We ran DFT (r2SCAN) on tetragonal HfRu2RhB in P4/mmm, tetragonal and found that its mean atoms-in-molecules (AIM) basin volume for Hf is 12.7 Å^3, its mean atoms-in-molecules (AIM) basin volume for Ru is 16.5 Å^3, its mean atoms-in-molecules (AIM) basin volume for Rh is 16.5 Å^3 and its mean atoms-in-molecules (AIM) basin volume for B is 6.1 Å^3. We ran DFT (r2SCAN) on tetragonal Y2Ni3RhGa4 in P-4m2, tetragonal and found that its mean atoms-in-molecules (AIM) basin volume for Y is 15.3 Å^3, its mean atoms-in-molecules (AIM) basin volume for Ni is 16.2 Å^3, its mean atoms-in-molecules (AIM) basin volume for Rh is 20.2 Å^3 and its mean atoms-in-molecules (AIM) basin volume for Ga is 15.9 Å^3. When SrRhAtO6 in P312 is calculated with DFT (r2SCAN), the mean atoms-in-molecules (AIM) basin volume for Sr is 17.7 Å^3, the mean atoms-in-molecules (AIM) basin volume for Rh is 11.0 Å^3, the mean atoms-in-molecules (AIM) basin volume for At is 13.0 Å^3 and the mean atoms-in-molecules (AIM) basin volume for O is 15.3 Å^3. When rhombohedral Y3Mg2VS8 in R-3m, rhombohedral is calculated with DFT (r2SCAN), the mean atoms-in-molecules (AIM) basin volume for Y is 14.1 Å^3, the mean atoms-in-molecules (AIM) basin volume for Mg is 6.8 Å^3, the mean atoms-in-molecules (AIM) basin volume for V is 10.5 Å^3 and the mean atoms-in-molecules (AIM) basin volume for S is 32.5 Å^3. When La3AgGeTe7 in P63 is calculated with r²SCAN+rVV10, the mean atoms-in-molecules (AIM) basin volume for Ag is 22.1 Å^3, the mean atoms-in-molecules (AIM) basin volume for La is 23.3 Å^3, the mean atoms-in-molecules (AIM) basin volume for Ge is 18.8 Å^3 and the mean atoms-in-molecules (AIM) basin volume for Te is 38.5 Å^3. When orthorhombic Ti3RhIr2 in Cmmm, orthorhombic is calculated with DFT (r2SCAN), the mean atoms-in-molecules (AIM) basin volume for Ti is 9.1 Å^3, the mean atoms-in-molecules (AIM) basin volume for Rh is 19.1 Å^3 and the mean atoms-in-molecules (AIM) basin volume for Ir is 21.2 Å^3. We ran DFT (r2SCAN) on Ca8Si11 in Imm2 and found that its mean atoms-in-molecules (AIM) basin volume for Ca is 14.6 Å^3 and its mean atoms-in-molecules (AIM) basin volume for Si is 28.0 Å^3. We ran DFT (r2SCAN) on tetragonal Rh2AuGa in P4/mmm, tetragonal and found that its mean atoms-in-molecules (AIM) basin volume for Rh is 15.4 Å^3, its mean atoms-in-molecules (AIM) basin volume for Au is 17.6 Å^3 and its mean atoms-in-molecules (AIM) basin volume for Ga is 10.2 Å^3. When orthorhombic KAsO3 in P2_12_12_1, orthorhombic is calculated with DFT (r2SCAN), the mean atoms-in-molecules (AIM) basin volume for K is 20.9 Å^3, the mean atoms-in-molecules (AIM) basin volume for As is 8.3 Å^3 and the mean atoms-in-molecules (AIM) basin volume for O is 18.8 Å^3. When orthorhombic HfTaNb3 in Cmcm, orthorhombic is calculated with DFT (r2SCAN), the mean atoms-in-molecules (AIM) basin volume for Hf is 17.4 Å^3, the mean atoms-in-molecules (AIM) basin volume for Ta is 19.1 Å^3 and the mean atoms-in-molecules (AIM) basin volume for Nb is 19.2 Å^3. When orthorhombic NaV2O4 in Pmc2_1, orthorhombic is calculated with r²SCAN+U, the mean atoms-in-molecules (AIM) basin volume for Na is 7.4 Å^3, the mean atoms-in-molecules (AIM) basin volume for V is 7.4 Å^3 and the mean atoms-in-molecules (AIM) basin volume for O is 12.2 Å^3. We ran DFT (r2SCAN) on monoclinic Hf2TiPd4Sb4 in Pm, monoclinic and found that its mean atoms-in-molecules (AIM) basin volume for Hf is 15.1 Å^3, its mean atoms-in-molecules (AIM) basin volume for Ti is 11.7 Å^3, its mean atoms-in-molecules (AIM) basin volume for Pd is 19.6 Å^3 and its mean atoms-in-molecules (AIM) basin volume for Sb is 25.5 Å^3.